{"formula": "B19 WIr", "sg": "Pmma", "xc": "HSE06 hybrid DFT", "electronic DOS in a window of about ±0.2 eV centered on the Fermi energy [states/eV per atom]": 0.483, "average Fermi velocity [10⁵ m/s]": 6.517}
{"formula": "Mo2RhPt", "sg": "Cmmm", "xc": "DFT (PBEsol)", "electronic DOS in a window of about ±0.2 eV centered on the Fermi energy [states/eV per atom]": 0.754, "average Fermi velocity [10⁵ m/s]": 4.526}
{"formula": "Ag4NiIn3", "sg": "P2/m", "xc": "OFR2", "electronic DOS in a window of about ±0.2 eV centered on the Fermi energy [states/eV per atom]": 0.339}
{"formula": "Cs2IrF6", "sg": "Fm-3m", "xc": "r2SCAN meta-GGA", "electronic DOS in a window of about ±0.2 eV centered on the Fermi energy [states/eV per atom]": 0.912, "spin polarisation in the vicinity of the Fermi level [%]": -100, "maximum local spin moment [Bohr magnetons]": 0.716}
{"formula": "ScPt6Zn", "sg": "P4/mmm", "xc": "r2SCAN meta-GGA", "electronic DOS in a window of about ±0.2 eV centered on the Fermi energy [states/eV per atom]": 0.734, "isotropic shear modulus μ (Hill approximation) [GPa]": 91.79, "Hill Young's modulus EH [GPa]": 242.6, "elastic stiffness c11 [GPa]": 317.1, "elastic stiffness c12 [GPa]": 177.7, "elastic stiffness c13 [GPa]": 182.8}
{"formula": "ZrTa5Si4", "sg": "P4/m", "xc": "r2SCAN meta-GGA", "electronic DOS in a window of about ±0.2 eV centered on the Fermi energy [states/eV per atom]": 0.480}
{"formula": "dimanganese boride", "sg": "I4/mcm", "xc": "WC", "electronic DOS in a window of about ±0.2 eV centered on the Fermi energy [states/eV per atom]": 0.811}
{"formula": "Mg2Y3", "sg": "P4/mmm", "case": "6 GPa", "xc": "r²SCAN+rVV10", "electronic DOS in a window of about ±0.2 eV centered on the Fermi energy [states/eV per atom]": 1.172}
{"formula": "CuNi5Al2", "sg": "I4/mmm", "xc": "r²SCAN+rVV10", "electronic DOS in a window of about ±0.2 eV centered on the Fermi energy [states/eV per atom]": 0.715}
{"formula": "Zr3AlO", "sg": "Cmcm", "xc": "vdW-DF3-opt1", "electronic DOS in a window of about ±0.2 eV centered on the Fermi energy [states/eV per atom]": 0.584}
{"formula": "La2Ni4AlSi3", "sg": "P-4m2", "xc": "DFT (PBEsol)", "electronic DOS in a window of about ±0.2 eV centered on the Fermi energy [states/eV per atom]": 0.717}
{"formula": "Hf3Pb", "sg": "Pm-3m", "xc": "r2SCAN meta-GGA", "electronic DOS in a window of about ±0.2 eV centered on the Fermi energy [states/eV per atom]": 0.776, "average Fermi velocity [10⁵ m/s]": 3.174}